ZnNiF6 [No. 148], at 300 K by r²SCAN+U -> cubic force at classical thermal amplitudes (% of harmonic) 17, percentage contribution of four-phonon processes to the scattering of heat-carrying phonons 9, percent of lattice heat conduction due to interband phonon tunneling 4
chalcopyrite InGaP2 [I-42d] by r2SCAN -> largest component of the Pockels tensor 2.30 pm/V, maximum electro-optic figure of merit n³r 68.4 pm/V, largest electro-optic n³r normalised to the permittivity along the field 5.61 pm/V
BiSbTe3 [P2/m] by r²SCAN+SOC (remark: The undoped crystal's own electrons and holes change the coefficient by 10 μV/K or more up to 10¹⁹ per cm³ at 300 K, up to 10²⁰ at 600 K and up to 10²⁰ at 900 K, and the second set's often at heavier doping and lower temperature too. Those values hang on the gap, and on giving electrons and holes the same relaxation time. r2SCAN usually makes a gap too narrow. HSE06 gives these bands a gap of 0.12 eV) -> 300 K undoped thermopower along the axis of third-highest σ 286 uV/K, 600 K undoped thermopower along the axis of third-highest σ 227 uV/K, 900 K undoped thermopower along the axis of third-highest σ 182 uV/K
GaPSe3S [No. 1] by r2SCAN (remark: signs depend on the cell's orientation) -> second-order NLO tensor element d16 -4.28 pm/V, second-order NLO tensor element d23 3.88 pm/V, second-order NLO tensor element d12 3.75 pm/V, second-order NLO tensor element d33 -0.98 pm/V
Nd2O2Se [No. 164], at 300 K by r2SCAN -> median MFP of heat-carrying phonons 47 nm, v_median of heat-carrying phonons 2.4 km/s, κ-weighted median phonon relaxation time 20 ps
triclinic RbNbO3 by r2SCAN -> one-dimensional r.m.s. amplitude of vibration of rubidium atoms at 298 K 0.198 Å, one-dimensional r.m.s. amplitude of vibration of niobium atoms at 298 K 0.091 Å, one-dimensional r.m.s. amplitude of vibration of oxygen atoms at 298 K 0.115 Å
DyOsB2 [No. 62] by r2SCAN -> plasma energy ħω_p 1.9 eV, ⟨v_F²⟩^(1/2) 0.22 ×10⁶ m/s, density of states at the Fermi level for both spins 0.34 per eV per atom, λ_ep 0.61, λ_tr 0.59, energy below which phonons contribute 50% of the transport coupling constant λ_tr 17 meV
Sn3O4 [No. 135], at 300 K by r2SCAN -> κ_L,a 5.1 W/(m·K), b-axis lattice thermal conductivity 5.1 W/(m·K), lattice thermal conductivity along [001] 10 W/(m·K)